{"formula": "Bi₄Se₄I₃Cl", "sg": "Cm", "xc": "PET-MAD-S 1.6+D3(BJ) (machine-learned potential)", "K0 [GPa]": 20}
{"formula": "Zr4CuZn", "sg": "P4/mmm", "xc": "HSE06", "K0 [GPa]": 105}
{"formula": "VNbCuO₆", "sg": "P1", "xc": "MACE-MPA-0 (machine-learned potential)", "K0 [GPa]": 27}
{"formula": "K2CdSiO4", "sg": "I-4", "xc": "PBEsol", "K0 [GPa]": 55}
{"formula": "AuRhIn2", "sg": "P4/mmm", "xc": "SevenNet-0 (machine-learned potential)", "K0 [GPa]": 114}
{"formula": "HgPb₃Se₄", "sg": "P4/mmm", "xc": "PET-OMat-S (machine-learned potential)", "K0 [GPa]": 46}
{"formula": "Bi₂CsF₇", "sg": "Cmmm", "xc": "optB88-vdW", "K0 [GPa]": 52}
{"formula": "Ca4Cu4Sb3As", "sg": "I4mm", "xc": "SevenNet-l3i5 (machine-learned potential)", "K0 [GPa]": 42}
{"formula": "IrLiO₂", "sg": "R3̄m", "xc": "BEEF-vdW", "K0 [GPa]": 117}
{"formula": "Sr₂SbCl", "sg": "R3̄m", "xc": "PBEsol", "K0 [GPa]": 25}
{"formula": "SiGe", "sg": "P3̄m1", "xc": "PET-OMAD-S (machine-learned potential)", "K0 [GPa]": 76}
{"formula": "ZnMg₄Se₅", "sg": "I4̄m2", "xc": "PBEsol", "K0 [GPa]": 50}
{"formula": "MgScTiCSn", "sg": "Pmmm", "xc": "MACE-MPA-0 (machine-learned potential)", "K0 [GPa]": 103}
{"formula": "magnesium hexafluorostannate", "sg": "Fm3̄m", "xc": "PBEsol+D3(BJ)-ATM", "K0 [GPa]": 79}
{"formula": "Ti6Al2As", "sg": "P-62m", "xc": "PBEsol", "K0 [GPa]": 129}
{"formula": "IrRbK₂H₆", "sg": "Fm3̄m", "xc": "PET-OMAD-S+D3(BJ) (machine-learned potential)", "K0 [GPa]": 32}
{"formula": "BiBaSbO₆", "sg": "P312", "xc": "MACE-MPA-0 (machine-learned potential)", "K0 [GPa]": 71}
{"formula": "WTaTi₂N₄", "sg": "I4/mmm", "xc": "PBEsol", "K0 [GPa]": 341}
{"formula": "Au₂CuY", "sg": "P4/mmm", "xc": "PET-OMAD-S (machine-learned potential)", "K0 [GPa]": 106}
{"formula": "WPtCaO₆", "sg": "P312", "xc": "PBEsol", "K0 [GPa]": 106}
{"formula": "Ti₄CN₃", "sg": "Cmmm", "xc": "PET-OMAD-S (machine-learned potential)", "K0 [GPa]": 282}
{"formula": "Al₃Cu₆Sr₂Ba", "sg": "C2/m", "xc": "PBEsol", "K0 [GPa]": 57}
{"formula": "MgAg2SnSe4", "sg": "I-42m", "xc": "HSEsol", "K0 [GPa]": 52}
{"formula": "CdZnSr₄As₄", "sg": "Cm", "xc": "PET-OMat-S (machine-learned potential)", "K0 [GPa]": 40}
{"formula": "AuNiSb", "sg": "F-43m", "xc": "PBEsol", "K0 [GPa]": 128}
{"formula": "AlInS₃", "sg": "C2/m", "xc": "HSE06+D3(BJ)", "K0 [GPa]": 36}
{"formula": "Al₃NiSc₃Si₂", "sg": "P6̄2m", "xc": "MACE-MPA-0 (machine-learned potential)", "K0 [GPa]": 102}
{"formula": "Zn₂SeTe", "sg": "Pmc2₁", "xc": "PET-OMat-S (machine-learned potential)", "K0 [GPa]": 48}
{"formula": "Ga₂NiRhCa", "sg": "I4̄m2", "xc": "HSE06", "K0 [GPa]": 89}
{"formula": "B2 RuV", "sg": "Pm3̄m", "xc": "PBEsol", "K0 [GPa]": 277}
{"formula": "Sc7In", "sg": "Fm-3m", "xc": "r²SCAN", "K0 [GPa]": 58}
{"formula": "Zn₂Ni₃Y", "sg": "Cmmm", "xc": "PET-OMat-S (machine-learned potential)", "K0 [GPa]": 122}